vdW-DF2 gives a 2D sheet of Si₃H (with F for the outermost H) an ionization energy of 7.01 eV. optB88-vdW predicts that an antimony-on-tin substitution (SbSn) (site 2 of 4) in trigonal Sn₄S₅Se₃ (space group #156) (1 in 12) (remark: doubtful: it includes the strain energy of another functional's geometry) has a substitutional energy of 0.86 eV. DFT (PBEsol) gives tetragonal LiTiO₂ (space group #141) a D(E) averaged from about 0.2 eV below to about 0.2 eV above EF of 0.312 states/eV per atom. DFT (PBEsol) predicts that trigonal CdHgSe₂ (space group #156) has a volume of 28.6 A^3/atom. DFT (PBEsol) gives a neutral tellurium monovacancy (VTe) (site 1 of 3) in monoclinic Cr₅Te₈ (space group #12) (26-atom cell) an average outward displacement of the defect's nearest neighbors of 0.081 Å and a largest atomic shift in the host crystal of 0.101 Å. PBE+U gives the tetragonal Sr₂ZrTiO₆ (100) surface (space group #87) (8.4 Å film) an EA of 2.60 eV. LDA (VWN) predicts that orthorhombic WMoTe₄ (space group #51) (remark: doubtful) has a harmonic mean of the directional hole effective masses of 0.596 m0. HSE06@PBE predicts that MgCd2ZnO4 (space group Pm) has a calculated maximum gap around the Fermi energy of 1.990 eV and a calculated E_gap (HOMO-LUMO) of 1.990 eV.